Calculated properties

r2SCAN+rVV10 predicts that La3SbSe2 (Immm) has an Im ε<sub>inter</sub> at ħω = 0.5 eV of 6.9, an Im ε<sub>inter</sub> at ħω = 0.75 eV of 2.0, an Im ε<sub>inter</sub> at ħω = 1 eV of 1.2, an Im ε<sub>inter</sub> at ħω = 1.25 eV of 0.96, an Im ε<sub>inter</sub> at ħω = 1.5 eV of 1.3 and an Im ε<sub>inter</sub> at ħω = 2 eV of 3.7.
r2SCAN predicts that quaternary Heusler CrFeCoGa (F-43m) has an Im ε<sub>inter</sub> at ħω = 3 eV of 15 and an Im ε<sub>inter</sub> at ħω = 5 eV of 7.5.
r2SCAN gives MgPd<sub>3</sub>Sr<sub>2</sub>Zn<sub>4</sub> (#115) an Im ε<sub>inter</sub> at ħω = 0.5 eV of 81, an Im ε<sub>inter</sub> at ħω = 0.75 eV of 54, an Im ε<sub>inter</sub> at ħω = 1 eV of 36, an Im ε<sub>inter</sub> at ħω = 1.25 eV of 22, an Im ε<sub>inter</sub> at ħω = 1.5 eV of 19 and an Im ε<sub>inter</sub> at ħω = 2 eV of 10.
r2SCAN predicts that PdPt<sub>3</sub>Sc<sub>2</sub>Si<sub>4</sub> (#115) has an Im ε<sub>inter</sub> at ħω = 0.5 eV of 52, an Im ε<sub>inter</sub> at ħω = 0.75 eV of 21, an Im ε<sub>inter</sub> at ħω = 1 eV of 17, an Im ε<sub>inter</sub> at ħω = 1.25 eV of 19, an Im ε<sub>inter</sub> at ħω = 1.5 eV of 18 and an Im ε<sub>inter</sub> at ħω = 2 eV of 13.
r2SCAN predicts that Y2CoGaC (P4/mmm) has an Im ε<sub>inter</sub> at ħω = 3 eV of 11 and an Im ε<sub>inter</sub> at ħω = 5 eV of 5.2.
r2SCAN gives Ag<sub>2</sub>BaCa<sub>2</sub> (#36) an Im ε<sub>inter</sub> at ħω = 3 eV of 3.2 and an Im ε<sub>inter</sub> at ħω = 5 eV of 2.9.
r2SCAN gives Cu<sub>2</sub>GaPdSr (#44) an Im ε<sub>inter</sub> at ħω = 0.5 eV of 61, an Im ε<sub>inter</sub> at ħω = 0.75 eV of 47, an Im ε<sub>inter</sub> at ħω = 1 eV of 42, an Im ε<sub>inter</sub> at ħω = 1.25 eV of 28, an Im ε<sub>inter</sub> at ħω = 1.5 eV of 15 and an Im ε<sub>inter</sub> at ħω = 2 eV of 11.
r2SCAN predicts that Ge<sub>4</sub>Mg<sub>4</sub>Sr<sub>3</sub> (#71) has an Im ε<sub>inter</sub> at ħω = 3 eV of 22 and an Im ε<sub>inter</sub> at ħω = 5 eV of 5.1.